DFT results

| Crystal | Space group | Case | Theory | Remark | Result |
|---|---|---|---|---|---|
| AgAsO$_3$ | No. 12 | (110) slab, 16.3 Å film | PBEsol | - | conduction band minimum below the vacuum level 5.53 eV |
| As$_2$Mg$_2$Sr | No. 164 | (11$\bar{2}$0) slab, 8.8 Å film | HISS | - | calculated E$_g$ (direct) 2.153 eV |
| Ni$_2$PtZn$_3$Zr$_3$ | No. 189 | (10$\bar{1}$0) slab, 18.0 Å film | LDA | doubtful: it includes the strain energy of another functional's geometry | surface formation energy 2.31 J/m² |
| N$_2$WZr | No. 187 | neutral interstitial nitrogen (N$_{i}$), 32-atom cell | HSE12s | - | electronic density of states near the Fermi level (within about 0.4 eV) 0.291 states/eV per atom |